Compound, System, Functional, Remark, Result
amorphous oxide of In and Ga in the atomic ratio 1:5, "O atom (bonded to 3 Ga; 2.98 Å from the defect) at an O vacancy (charge +2; the missing O was bonded to 4 Ga; nearest metals Ga at 2.2 Å, Ga at 2.3 Å, Ga at 3.1 Å, Ga at 3.1 Å and Ga at 3.1 Å)", r2SCAN, such values missed their lab check; a learned potential made the glass; includes a lasting rearrangement of the glass, quadrupole coupling C_Q of ¹⁷O 6.19 MHz; field-gradient asymmetry η 0.15
amorphous InGaZnO_x (In/Ga/Zn molar ratio 1/2/1), "O atom (bonded to 1 In, 1 Ga and 1 Zn; 3.58 Å from the defect) at interstitial H (charge -1; as a hydroxyl; nearest metals Zn at 2.3 Å, Ga at 2.6 Å, In at 2.7 Å, In at 2.7 Å and In at 2.8 Å)", LAK on r2SCAN geometries, "such values missed their lab check; a learned potential made the glass; metals trap two of the electrons, and in HSE06 such forms are almost never as stable as charge +1; includes a lasting rearrangement of the glass", quadrupole coupling C_Q of ¹⁷O 2.49 MHz
amorphous In-Ga-Zn oxide (In:Ga:Zn = 5:1:3), "O atom (bonded to 1 In, 1 Ga and 2 Zn; 2.79 Å from the defect) at an O vacancy (charge 0; the missing O was bonded to 2 In and 2 Zn; nearest metals Zn at 1.5 Å, In at 1.9 Å, In at 2.0 Å, Zn at 2.9 Å and Zn at 3.5 Å)", HSE06 on r2SCAN geometries, such values missed their lab check; a learned potential made the glass; the structure isn't a minimum in HSE06, quadrupole coupling C_Q of ¹⁷O 2.67 MHz
Ga2O3 in the amorphous phase, "O atom (bonded to 3 Ga; 2.65 Å from the defect) at an O vacancy holding two H (charge 0; as two H on metals; the missing O was bonded to 3 Ga; nearest metals Ga at 1.9 Å, Ga at 2.2 Å, Ga at 2.6 Å, Ga at 2.7 Å and Ga at 2.9 Å)", LAK on r2SCAN geometries, such values missed their lab check; a learned potential made the glass, quadrupole coupling C_Q of ¹⁷O 4.20 MHz
amorphous oxide of In and Zn in the atomic ratio 1:5, "O atom (bonded to 1 In and 4 Zn; 3.03 Å from the defect) at an O vacancy (charge 0; the missing O was bonded to 1 In and 3 Zn; nearest metals Zn at 1.5 Å, Zn at 2.0 Å, Zn at 2.4 Å, In at 2.5 Å and Zn at 3.1 Å)", r2SCAN, such values missed their lab check; a learned potential made the glass, quadrupole coupling C_Q of ¹⁷O -4.00 MHz; field-gradient asymmetry η 0.23
amorphous Ga-Zn oxide (Ga:Zn = 1:1), "O atom (bonded to 2 Ga and 2 Zn; to 1 Ga and 3 Zn without the defect; 3.52 Å from the defect) at interstitial H (charge -1; as a hydroxyl; nearest metals Zn at 2.4 Å, Zn at 2.5 Å, Ga at 2.6 Å, Ga at 2.7 Å and Zn at 2.7 Å)", HSE06 on r2SCAN geometries, such values missed their lab check; a learned potential made the glass; metals trap two of the electrons; includes a lasting rearrangement of the glass, quadrupole coupling C_Q of ¹⁷O -3.94 MHz
amorphous Ga-Zn oxide (Ga:Zn = 5:1), "O atom (bonded to 2 Ga and 1 Zn; 2.80 Å from the defect) (the lower in coupling of 2 such) at interstitial H (charge -1; as H on metal; nearest metals Zn at 1.6 Å, Ga at 1.8 Å, Ga at 2.7 Å, Ga at 2.8 Å and Ga at 2.8 Å)", HSE06 on r2SCAN geometries, such values missed their lab check; a learned potential made the glass; usually not the lowest form at this charge, quadrupole coupling C_Q of ¹⁷O 4.84 MHz
amorphous InGaZnO_x (In/Ga/Zn molar ratio 2/1/1), "O atom (bonded to 1 In and 2 Ga; 2.66 Å from the defect) at an O vacancy holding two H (charge 0; as two H on metals; the missing O was bonded to 3 In; nearest metals In at 1.9 Å, In at 2.1 Å, In at 2.3 Å, In at 3.1 Å and Ga at 3.4 Å)", LAK on r2SCAN geometries, such values missed their lab check; a learned potential made the glass, quadrupole coupling C_Q of ¹⁷O 3.68 MHz
amorphous InGaZnO_x (In/Ga/Zn molar ratio 2/1/2), "O atom (bonded to 2 In, 1 Ga and 1 Zn at 1.90 to 2.19 Å), undefected host, quenched structure no. 6", r2SCAN with semicore states, such values missed their lab check; a learned potential made the glass, quadrupole coupling C_Q of ¹⁷O -1.26 MHz
amorphous InGaZnO_x (In/Ga/Zn molar ratio 1/4/1), "O atom (bonded to 1 In, 1 Ga and 2 Zn; 2.94 Å from the defect) at an O vacancy holding one H (charge +1; as H on metal; the missing O was bonded to 1 In, 1 Ga and 1 Zn; nearest metals Ga at 1.9 Å, In at 2.1 Å, Zn at 2.2 Å, Ga at 3.5 Å and Zn at 3.6 Å)", HSE06 on r2SCAN geometries, "such values missed their lab check; a learned potential made the glass; the sign means little, as η is near 1", quadrupole coupling C_Q of ¹⁷O 2.03 MHz
amorphous oxide of Ga and Zn in the atomic ratio 1:2, "O atom (bonded to 2 Ga and 1 Zn; to 2 Ga and 2 Zn without the defect; 3.08 Å from the defect) at an O vacancy (charge +2; the missing O was bonded to 1 Ga and 2 Zn; nearest metals Ga at 1.9 Å, Zn at 2.6 Å, Zn at 3.0 Å, Ga at 3.0 Å and Zn at 3.6 Å)", HSE06 on r2SCAN geometries, such values missed their lab check; a learned potential made the glass, quadrupole coupling C_Q of ¹⁷O 5.68 MHz
amorphous oxide of Ga and Zn in the atomic ratio 1:5, "O atom (bonded to 3 Ga; 3.85 Å from the defect) at interstitial H (charge -1; as a hydroxyl; nearest metals Ga at 2.4 Å, Zn at 2.6 Å, Zn at 2.7 Å, Zn at 2.8 Å and Zn at 2.8 Å)", LAK on r2SCAN geometries, "such values missed their lab check; a learned potential made the glass; metals trap two of the electrons, and in HSE06 such forms are almost never as stable as charge +1; includes a lasting rearrangement of the glass", quadrupole coupling C_Q of ¹⁷O 5.67 MHz
amorphous InGaZnO_x (In/Ga/Zn molar ratio 1/3/6), "O atom (bonded to 3 Ga; to 3 Ga and 1 Zn without the defect; 2.32 Å from the defect) at an O vacancy holding one H (charge +1; as H on metal; the missing O was bonded to 1 Ga and 3 Zn; nearest metals Zn at 1.6 Å, Ga at 2.3 Å, Zn at 2.5 Å, Ga at 3.0 Å and Zn at 3.2 Å)", r2SCAN, such values missed their lab check; a learned potential made the glass, quadrupole coupling C_Q of ¹⁷O 5.97 MHz; field-gradient asymmetry η 0.27
amorphous In-Ga-Zn oxide (In:Ga:Zn = 3:2:1), "O atom (bonded to 3 In and 1 Ga; 2.65 Å from the defect) at interstitial H (charge +1; as a hydroxyl; nearest metals Ga at 2.4 Å, In at 2.5 Å, In at 2.8 Å, In at 2.9 Å and In at 3.0 Å)", LAK on r2SCAN geometries, such values missed their lab check; a learned potential made the glass, quadrupole coupling C_Q of ¹⁷O -2.67 MHz
amorphous oxide of In and Ga in the atomic ratio 1:2, "O atom (bonded to 2 Ga at 1.80 to 1.99 Å), undefected host, quenched structure no. 5", r2SCAN with semicore states, such values missed their lab check; a learned potential made the glass, quadrupole coupling C_Q of ¹⁷O 5.69 MHz
amorphous InGaZnO_x (In/Ga/Zn molar ratio 2/1/3), "O atom (bonded to 3 In and 1 Ga; 2.84 Å from the defect) at an O vacancy holding two H (charge 0; as two H on metals; the missing O was bonded to 1 Ga and 3 Zn; nearest metals Zn at 1.9 Å, Zn at 2.0 Å, Zn at 2.5 Å, Ga at 3.2 Å and Zn at 3.3 Å)", HSE06 on r2SCAN geometries, "such values missed their lab check; a learned potential made the glass; the sign means little, as η is near 1", quadrupole coupling C_Q of ¹⁷O 3.31 MHz
amorphous InGaZnO_x (In/Ga/Zn molar ratio 3/1/2), "O atom (bonded to 3 In and 1 Zn; 3.41 Å from the defect) at an O vacancy (charge +2; the missing O was bonded to 1 In, 1 Ga and 1 Zn; nearest metals Zn at 1.8 Å, Ga at 2.0 Å, In at 2.6 Å, In at 3.3 Å and In at 3.4 Å)", HSE06 on r2SCAN geometries, such values missed their lab check; a learned potential made the glass; the structure isn't a minimum in HSE06, quadrupole coupling C_Q of ¹⁷O 4.24 MHz
amorphous oxide of In and Zn in the atomic ratio 2:1, "O atom (bonded to 4 In; 2.66 Å from the defect) at an O vacancy holding two H (charge +2; as one H on metal and a hydroxyl; the missing O was bonded to 4 In; nearest metals In at 1.9 Å, In at 2.0 Å, In at 2.4 Å, In at 2.6 Å and In at 3.3 Å)", HSE06 on r2SCAN geometries, such values missed their lab check; a learned potential made the glass; includes a lasting rearrangement of the glass, quadrupole coupling C_Q of ¹⁷O -2.19 MHz
amorphous oxide of In and Ga in the atomic ratio 2:1, "O atom (bonded to 2 In and 1 Ga; 3.32 Å from the defect) at an O vacancy holding one H (charge -1; as H on metal; the missing O was bonded to 2 In and 1 Ga; nearest metals Ga at 1.9 Å, In at 2.2 Å, In at 2.3 Å, In at 3.0 Å and In at 3.6 Å)", r2SCAN, "such values missed their lab check; a learned potential made the glass; it may ionize in a larger cell; metals trap two of the electrons, and in HSE06 such forms are almost never as stable as charge +1; includes a lasting rearrangement of the glass", quadrupole coupling C_Q of ¹⁷O 4.38 MHz; field-gradient asymmetry η 0.65
amorphous InGaZnO_x (In/Ga/Zn molar ratio 2/3/1), "O atom (bonded to 1 In, 1 Ga and 1 Zn; 2.78 Å from the defect) at an O vacancy with one H 2.0 Å away (charge -1; as H on metal; the missing O was bonded to 1 In and 2 Ga; the metals nearest to the vacant site are In at 1.5 Å, Ga at 2.0 Å, Ga at 2.6 Å, Zn at 3.3 Å and Ga at 3.4 Å)", HSE06 on r2SCAN geometries, "such values missed their lab check; a learned potential made the glass; it may ionize in a larger cell; metals trap two of the electrons, and in HSE06 such forms are almost never as stable as charge +1", quadrupole coupling C_Q of ¹⁷O 5.93 MHz
amorphous oxide of Ga and Zn in the atomic ratio 2:1, "O atom (bonded to 2 Ga and 1 Zn; 2.68 Å from the defect) at an O vacancy with two H 3.4 and 5.8 Å away (charge +2; as one H on metal and a hydroxyl; the missing O was bonded to 2 Ga and 1 Zn; the metals nearest to the vacant site are Ga at 1.7 Å, Ga at 2.0 Å, Zn at 2.2 Å, Ga at 3.3 Å and Zn at 3.4 Å)", r2SCAN, such values missed their lab check; a learned potential made the glass; includes a lasting rearrangement of the glass, quadrupole coupling C_Q of ¹⁷O -4.92 MHz; field-gradient asymmetry η 0.84
amorphous In2O3, "O atom (bonded to 4 In; 3.95 Å from the defect) at interstitial H (charge +1; as a hydroxyl; nearest metals In at 2.4 Å, In at 2.7 Å, In at 2.8 Å, In at 2.9 Å and In at 3.7 Å)", HSE06 on r2SCAN geometries, such values missed their lab check; a learned potential made the glass, quadrupole coupling C_Q of ¹⁷O 3.00 MHz
InGaZnO4 quenched into the amorphous state at 3 K ps⁻¹, "O atom (bonded to 2 Ga and 1 Zn; 2.56 Å from the defect) at interstitial H (charge +1; as a hydroxyl; nearest metals Ga at 2.3 Å, Ga at 2.6 Å, In at 2.8 Å, Zn at 2.9 Å and In at 3.0 Å)", HSE06 on r2SCAN geometries, such values missed their lab check; a learned potential made the glass; includes a lasting rearrangement of the glass, quadrupole coupling C_Q of ¹⁷O 4.83 MHz
amorphous oxide of In and Zn in the atomic ratio 1:2, "O atom (bonded to 4 Zn at 1.83 to 2.13 Å), undefected host, quenched structure no. 6", r2SCAN with semicore states, such values missed their lab check; a learned potential made the glass, quadrupole coupling C_Q of ¹⁷O 2.29 MHz